Calculated properties

ZnAlON [Pmc21]; DFT-r2SCAN; phononic thermal conductivity κph parallel to the crystallographic a axis at 300 K from the BTE at the r2SCAN level: 40.43 W/mK; BTE-calculated b-direction phonon thermal conductivity κph at 300 K in r2SCAN: 25.59 W/mK; lattice thermal conductivity along the c axis at 300 K (BTE, r2SCAN): 27.64 W/mK; mean free path above which phonons carry half of the heat at 300 K (Boltzmann transport, r²SCAN): 205.4 nm; average lattice thermal conductivity κL at 300 K without isotope scattering (Boltzmann transport equation, r2SCAN): 32.51 W/mK; τ_4ph⁻¹/τ_tot⁻¹ for heat-carrying modes (r2SCAN-BTE, T = 300 K): 7.6 %
hexagonal SrAl2O4 [P6_3, no. 173], temperature: 300; DFT-HSE06; lattice contribution to the thermal conductivity at 300 K, maximum over all directions (Boltzmann transport, HSE06): 2.10 W/mK; direction-averaged LTC in the isotopically pure limit at 300 K (phonon BTE at the HSE06 level): 1.70 W/mK; Γ_4ph/Γ_total of heat-carrying modes (300 K, BTE, HSE06): 12.4 %; phonon MFP at 50% of cumulative κL at 300 K from the HSE06 Boltzmann transport equation: 2.9 nm; aa component of the lattice thermal conductivity tensor at 300 K (phonon Boltzmann equation, DFT-HSE06): 1.47 W/mK; bb component of the lattice thermal conductivity tensor at 300 K (BTE with HSE06 force constants): 1.47 W/mK
cubic Ti3Re [Fm-3m, no. 225]; DFT-r2SCAN; maximum local magnetic moment: 1.08 Bohr magnetons; saturation magnetisation μ_0M_s: 0.46 T; magnitude of the spin polarisation P at the Fermi energy: 19 %; lowest energy among non-FM spin configurations, referenced to FM: 38 meV per magnetic atom
rhombohedral Ta6Zn7 [R-3m, no. 166]; anisotropic Eliashberg theory in r2SCAN; Tc within anisotropic Migdal-Eliashberg theory at the r2SCAN level: 0.0 K
Cd3BeS4 [P-43m], carriers: holes; PBEsol, with the gap widened to HSE06's; high-frequency dielectric constant with the band gap corrected to the HSE06 value: 5.2; static dielectric constant ε0 with a scissor correction to the HSE06 gap: 8.9
TiFePd6 [P4/mmm]; r2SCAN+rVV10; ρ: 10.67 g cm⁻³; energy relative to the most stable decomposition products: 2 meV per atom; cohesion energy: 4.97 eV atom⁻¹; electronic density of states at the Fermi level N(EF): 0.37 per eV per atom
triclinic Li4Ge3SiO10 [P1, no. 1]; DFT-r2SCAN; phononic thermal conductivity κph parallel to the crystallographic a axis at 300 K from the BTE at the r2SCAN level: 11.32 W/mK; BTE-calculated b-direction phonon thermal conductivity κph at 300 K in r2SCAN: 7.94 W/mK; lattice thermal conductivity along the c axis at 300 K (BTE, r2SCAN): 9.27 W/mK; mean free path above which phonons carry half of the heat at 300 K (Boltzmann transport, r²SCAN): 89.6 nm; average lattice thermal conductivity κL at 300 K without isotope scattering (Boltzmann transport equation, r2SCAN): 9.56 W/mK; τ_4ph⁻¹/τ_tot⁻¹ for heat-carrying modes (r2SCAN-BTE, T = 300 K): 11.0 %
Sc2PdCu2 [I4/mmm]; DFT-r2SCAN; incompressibility: 116 GPa
KV3O7 [C2/m]; Boltzmann equation in r2SCAN; Wigner coherence term as a fraction of the total lattice thermal conductivity at 300 K (r2SCAN, Boltzmann transport): 19.00 %; mean ratio of phonon line width to phonon frequency at 300 K (DFT-BTE, r2SCAN): 3.00 %
tetragonal ScNb4C4 [I4/m, no. 87]; DFT-r2SCAN; incompressibility: 225 GPa
(001) tetragonal GaAlP2 surface [P-4m2, no. 115]; r2SCAN+rVV10; surface energy σ: 1.35 J/m^2
(10-10) hexagonal Sc3Al surface [P6_3/mmc, no. 194]; DFT-r2SCAN; electron work function: 3.22 eV
(01-18) rhombohedral Sc4SiTe3 surface [R-3m, no. 166]; DFT-r2SCAN; surface energy σ: 0.54 J/m^2
tetragonal Sc3Ge [P4_2/n, no. 86]; G0W0 from r2SCAN; hot-electron lifetime at 2 eV (G0W0): 2.8 fs; inelastic mean free path of electrons at 2 eV from one-shot GW: 0.3 nm; inelastic mean free path of electrons at 5 eV from one-shot GW: 0.117 nm; hot-hole lifetime at 2 eV (G0W0): 3.3 fs; hole λ_inel (2 eV, G₀W₀): 0.5 nm
orthorhombic In3SbTe2 [Immm, no. 71]; r2SCAN+rVV10; shear elastic modulus: 27 GPa; elastic modulus: 69 GPa
MnTi2S6 [P-3m1]; DFT-HSE06; calculated E_gap: 0.58 eV
orthorhombic SmRuC2 [Cmcm, no. 63]; DFT-r2SCAN; maximum phonon frequency ω_max at the Gamma point (no NAC): 1310 cm⁻¹; lowest optical phonon frequency: 107 cm⁻¹; rms vibrational wavenumber: 473 cm⁻¹
trigonal ScHf2N3 [P-3m1, no. 164], element: Hf; a learned potential, harmonic, on a structure that the potential relaxed and DFT didn't; lowest Γ-point optical phonon frequency from a machine-learned potential (negative if imaginary): 115 cm⁻¹; ω_max(Γ) (MLIP, no LO-TO splitting): 555 cm⁻¹; lowest cell-doubling zone-boundary phonon frequency (MLIP, imaginary modes shown as negative): 72 cm⁻¹; MLIP minimum phonon frequency ω_min (negative if imaginary, otherwise 0): 0 cm⁻¹; MLIP maximum phonon frequency: 574 cm⁻¹; ⟨ωph⟩ (ML potential): 352 cm⁻¹
monoclinic SnNb2O6 [C2/c, no. 15]; HSE06, on the structure from r2SCANh; ion-clamped dielectric constant from the HSE06 hybrid functional: 5.71
orthorhombic perovskite YScO3; PBE0; atomic volume: 12.2 A^3/atom
alpha-As2Te3 [C2/m, no. 12]; an independent-particle absorption spectrum (r2SCAN+rVV10, shifted to G0W0's gap) (remark: by direct transitions alone, 0.10 eV above the indirect gap); absorption onset (α = 1 μm⁻¹): 0.85 eV
tetragonal Ta4NbC4 [I4/m, no. 87]; DFT-r2SCAN; ρ: 13.12 g cm⁻³; energy relative to the most stable decomposition products: 11 meV per atom; cohesion energy: 8.34 eV atom⁻¹; electronic density of states at the Fermi level N(EF): 0.33 per eV per atom
rhombohedral SmOF [R-3m, no. 166]; DFT-r2SCAN (remark: 4f moments left out); net spin moment: 0.00 μB/atom
RaPtS2 [Cmcm]; r2SCAN+U; calculated smallest valence-to-conduction band separation at the same k-point: 0.43 eV